Formula	Symmetry	System	Method	Remark	net magnetic moment μ [μB/atom]
Mn3Al2B2	Cmmm, no. 65	(100) surface plane, 7.1 Å film	WC	-	0.66
Fe2Ru3Co4Ni	Pm, no. 6	-	BLYP	-	1.02
VTaGe	P-62m	-	r²SCAN	-	0.42
Ti3Au5	P4/mmm, no. 123	(110) surface plane, 12.0 Å film	GGA-PBEsol	-	0.12
CoMnS3	P21/m, no. 11	(100) surface plane, 11.3 Å film	WC	-	0.50
Rh4Ni5	I4/mmm, no. 139	(100) surface plane, 7.7 Å film	r²SCAN	-	1.00
CuCoCl3I	P1, no. 1	-	DFT-LDA	-	0.66
MnCoPtGa	-	(110)-oriented film, about 8 Å thick, with Ir for the outermost Co	GGA-PBEsol	-	1.08
GdLuO3	Pnma, no. 62	(001) surface plane, 8.4 Å film	HISS	-	1.40
VPtS4	C2/m, no. 12	-	DFT-LDA	-	0.12
Nd2CN2O2	P-3m1, no. 164	-	LDA+U	-	0.86
CaCoSb2	P4/nmm, no. 129	(101) surface plane, 7.8 Å film	HSE	-	0.55
FeCo4Pt	P6/mmm, no. 191	(10-10) surface plane, 10.4 Å film	HSE	-	1.91
Ta2MoCo9	P-3m1, no. 164	(0001) surface plane, 6.2 Å film	GGA-PBEsol	-	0.50
BaFeCoP2	I-4m2, no. 119	(100) surface plane, 7.4 Å film	GGA-PBEsol	-	0.13
CoPdNi2	P3m1, no. 156	-	r²SCAN	-	0.95
Nb2Co3Zn2	R-3m, no. 166	(10-11) surface plane, 10.7 Å film	r²SCAN+rVV10	-	0.21
MnBi2FeO6	R-3, no. 148	-	r²SCAN	-	0.72
CePd2In	P63/mmc	-	mBEEF	-	0.26
Co4FePtNi12	P-1, no. 2	-	SOGGA11	-	0.94
cubic perovskite KUO3	-	-	GGA-PBEsol	-	0.20
Co2Pd3	R-3m, no. 166	(10-11) surface plane, 9.2 Å film	GGA-PBEsol	-	0.92
IrRh3	-	(111)-oriented film, about 11 Å thick, with Co for the outermost Ir	GGA-PBEsol	-	0.29
CrGaSe3	Cmc21	sheet, 2 layers	HSE	-	0.60
Cs4RhO4	I4/m, no. 87	(100) surface plane, 4.3 Å film	WC	not the ground state	0.33
CrMnIrSi	-	(110)-oriented film, about 8 Å thick	GGA-PBEsol	doubtful	0.28
Co2Ni7	-	(11-20)-oriented film, about 8 Å thick ({211} on the underlying cubic axes), with Fe for the outermost Ni	GGA-PBEsol	-	1.25
L12 PtNi3	Pm-3m, no. 221	(111) surface plane, 6.2 Å film	r²SCAN	-	0.81
Ir5Co	Pm, no. 6	-	MS1	-	0.32
Ni3Fe	P63/mmc, no. 194	(0001) surface plane, 4.0 Å film	r²SCAN+rVV10	doubtful	1.37
FeNiZn2	P4/mmm	(110) surface, 5.5 Å film	HSE	-	0.74
KNaGdTaO5	P4/nmm, no. 129	(100) surface plane, 11.3 Å film	HISS	-	0.78